Computed values

TiPd<sub>2</sub>In (Fm-3m)
functional: HISS+SOC
theoretical band-gap energy: 0.00 eV

radium telluride(001) surface (Fm-3m), 10.7 Å thick
functional: hybrid DFT (HSE06)
theoretical band-gap energy: 2.60 eV

Ba<sub>2</sub>LaO<sub>3</sub>(010) surface (Immm), 10.6 Å thick
functional: BEEF-vdW
theoretical band-gap energy: 0.00 eV

Rb<sub>2</sub>SrSn<sub>2</sub>Se<sub>4</sub>(100) surface (C2/m), 7.9 Å thick
functional: hybrid DFT (HSE06)
theoretical band-gap energy: 2.09 eV

NiCuZnAl (P4mm), (110) surface, 6.1 Å film
functional: hybrid DFT (HSE06)
theoretical band-gap energy: 0.00 eV

Cd<sub>5</sub>OS<sub>4</sub>(100) surface (I-4m2), 8.1 Å thick
functional: hybrid DFT (HSE06)
remark: doubtful: the cells may differ in a second way, such as a distortion that only some of them made, so their differences needn't come from the stated change
theoretical band-gap energy: 2.15 eV

Ba<sub>2</sub>TaAs<sub>3</sub> (Cmcm)
functional: hybrid DFT (HSE06)
theoretical band-gap energy: 0.00 eV

ordered Mg<sub>0.4</sub>Cd<sub>0.6</sub>S<sub>0.8</sub>Se<sub>0.2</sub>(010) surface (Imm2), 8.2 Å thick
functional: HSE03
theoretical band-gap energy: 2.56 eV

SrAgGe<sub>3</sub>(100) surface (I4mm), 4.5 Å thick
functional: DFT (r2SCAN)
theoretical band-gap energy: 0.00 eV

Sc5IrNi4 (P4/mmm), (101) surface, 9.2 Å film
functional: hybrid DFT (HSE06)
theoretical band-gap energy: 0.00 eV

Ni2CuAl3 (P4/mmm), (110) surface, 6.1 Å film
functional: mTASK
theoretical band-gap energy: 0.00 eV

MgNi2In4 (R-3m), (10-11) surface, 11.1 Å film
functional: hybrid DFT (HSE06)
theoretical band-gap energy: 0.00 eV

Y<sub>3</sub>Cu<sub>4</sub>Zn<sub>2</sub>(110) surface (C2/m), 11.6 Å thick
functional: HSEsol
theoretical band-gap energy: 0.00 eV

Ta<sub>8</sub>Co(110) surface (I4/mmm), 13.5 Å thick
functional: hybrid DFT (HSE06)
theoretical band-gap energy: 0.00 eV

ordered In<sub>0.25</sub>Al<sub>0.75</sub>P<sub>0.5</sub>Sb<sub>0.5</sub>(11-20) surface (R3m), 4.2 Å thick
functional: N12-SX
theoretical band-gap energy: 2.37 eV

ordered Ta<sub>0.5</sub>Nb<sub>0.5</sub>Au<sub>2</sub> (Cmmm)
functional: AM05
theoretical band-gap energy: 0.00 eV

Tc<sub>2</sub>P<sub>3</sub> (C2/m)
functional: r2SCAN+SOC
theoretical band-gap energy: 0.00 eV

SrPtZn (P63/mmc), (11-20) surface, 8.7 Å film
functional: AM05
theoretical band-gap energy: 0.00 eV

La2ZnIrO6 (P21/c), (010) surface, 11.5 Å film
functional: r2SCAN+D3(BJ)
remark: doubtful: the gap is so narrow that the bands may be crossed or inverted
theoretical band-gap energy: 0.10 eV

TiVWMn (F-43m), (110) surface, 10.6 Å film
functional: BLYP
theoretical band-gap energy: 0.00 eV

MgAuIn, (110) film, about 9 Å thick
functional: DFT-PBEsol
theoretical band-gap energy: 0.00 eV

ordered NbW<sub>0.5</sub>Mo<sub>0.5</sub>, (110)-oriented film, ~9 Å thick, outermost Mo replaced by Ta
functional: hybrid DFT (HSE06)
theoretical band-gap energy: 0.00 eV

Au<sub>4</sub>Cu<sub>3</sub>(100) surface (I4/mmm), 5.8 Å thick
functional: hybrid DFT (HSE06)
theoretical band-gap energy: 0.00 eV

BaAuZnIn(11-20) surface (R3m), 9.1 Å thick
functional: DFT-PBEsol
theoretical band-gap energy: 0.00 eV

Ti<sub>2</sub>NbCo (Cmmm)
functional: hybrid DFT (HSE06)
theoretical band-gap energy: 0.00 eV

ordered Ta<sub>0.75</sub>Nb<sub>0.25</sub>S<sub>2</sub> (Immm)
functional: DFT (LDA)
theoretical band-gap energy: 0.00 eV

Mg<sub>2</sub>Pd<sub>4</sub>In<sub>3</sub>(11-20) surface (P-3m1), 6.8 Å thick
functional: DFT-PBEsol
theoretical band-gap energy: 0.00 eV

NbSiC2 (Pmn21), (100) surface, 6.3 Å film
functional: hybrid DFT (HSE06)
theoretical band-gap energy: 0.39 eV

MgPbF6 (R-3), (11-20) surface, 10.6 Å film
functional: r2SCAN+SOC
theoretical band-gap energy: 3.28 eV

TiSnSe<sub>4</sub> (C2/m), 2D form, 2-layer
functional: DFT (LDA)
theoretical band-gap energy: 0.00 eV

MnFe<sub>2</sub>Ni(11-20) surface (R-3m), 6.1 Å thick
functional: HISS
theoretical band-gap energy: 0.00 eV

Ti<sub>2</sub>GeO<sub>6</sub>(001) surface (P4<sub>2</sub>/mnm), 17.6 Å thick
functional: hybrid DFT (HSE06)
theoretical band-gap energy: 3.02 eV